Calculated properties

When one impact of a neutral 6.8 eV Xe atom on bare Pt(111) (incident at 30° from the normal, on a line that passes 0.41 Å from Pt at the top and 0.81 Å from Pt 2.3 Å below the top, slab at 0 K) is calculated with r2SCAN molecular dynamics (remark: not checked against measurements; one trajectory, not a mean), the final kinetic energy of the scattered Xe atom is 1.95 eV, the final-to-initial energy ratio of scattered Xe is 28.7 %, the exit angle of the scattered Xe from the surface normal is 27 degrees and the θ_scat of reflected Xe (measured from the incident direction) is 124 degrees.